Simulation summary

When trigonal ordered Ga$_{0.5}$Al$_{0.5}$N (P3m1, No. 156) is calculated with HSE06@PBE, the theoretical band gap is 4.22 eV. When a neutral Sn vacancy (site 1 of 3) in SiSn (P3m1) (24-atom cell, Si-rich) is calculated with PBEsol, the formation energy E$_f$ is 2.22 eV. When the $\mathrm{Ga_{Ge}}$ defect (site 3 of 3) in trigonal ordered Ge$_{0.25}$Si$_{0.75}$ (P3m1, No. 156) (1/9 substitution) is calculated with r2SCAN, the a is 3.860 Å, the length of lattice vector c is 19.24 Å, the ⟨d$_{NN}$⟩ (dopant site, 4-fold coordination) is 2.391 Å and the per-atom volume change ΔV/V$_0$ is 0.034 %. When a sheet of rhombohedral Sb$_2$Se$_2$Te (R3m, No. 160) (2L) is calculated with LDA, the cleaving energy is 0.39 J/m^2. When the $\mathrm{v_{Zn}}^{0}$ defect in rhombohedral ordered Mg$_{0.6}$Zn$_{0.4}$O (R$\bar{3}$m, No. 166) (40 atoms/cell) is calculated with r2SCANh, the theoretical widest gap in the density of states around E$_F$ is 4.222 eV, the theoretical energy gap between occupied and unoccupied states is 0.000 eV, the net spin magnetization integrated over the cell is 2 Bohr magnetons and the maximum local spin moment is 0.229 Bohr magnetons. We ran PBEsol on a (100) film of Nb2C (about 11 Å thick, with W for the outermost Nb) and found that its theoretical band gap is 0.00 eV. When the $\mathrm{Zr_{Ti}}$ defect (site 2 of 2) in orthorhombic ordered Hf$_{0.25}$Ti$_{0.75}$Si$_2$ (C222, No. 21) (1/6 substitution) is calculated with r2SCAN (remark: doubtful: it includes the strain energy of another functional's geometry), the substitution energy is 0.08 eV. When the $\mathrm{v_{Al}}^{0}$ defect in rhombohedral ordered Ga$_{0.75}$Al$_{0.25}$P$_{0.75}$As$_{0.25}$ (R3m, No. 160) (32 atoms/cell) is calculated with TPSS (remark: doubtful: the moment doesn't fit the electron count, so bands are partly filled on this k-mesh), the net spin magnetization integrated over the cell is 1.518 Bohr magnetons and the maximum local spin moment is 0.207 Bohr magnetons. We ran SCAN on the $\mathrm{Sb_{Te}}^{0}$ defect (site 4 of 6) in a sheet of BiSb$_3$Te$_6$ (20-site supercell, all Δμ = 0 relative to the elemental phases) (remark: doubtful: it includes the strain energy of another functional's geometry) and found that its formation energy E$_f$ is 1.02 eV. When the (11-20) surface of Ge5Si2C (P3m1) (7.5 Å film) is calculated with PBEsol, the ionization energy is 4.85 eV. When the $\mathrm{Cu_{i}}^{0}$ defect in monoclinic HfSn$_2$Se$_6$ (C2/m, No. 12) (27-site supercell, all Δμ = 0 relative to the elemental phases) is calculated with PBE (remark: doubtful: it includes the strain energy of another functional's geometry), the formation energy E$_f$ is 0.49 eV. We ran HSE06 on monoclinic LuScTaNbO$_8$ (P2, No. 3) (remark: doubtful: it includes the strain energy of another functional's geometry) and found that its Lu$_2$TaNbO$_8$–Sc$_2$TaNbO$_8$ mixing energy (P2 endmembers as reference) is 9.590 meV per atom.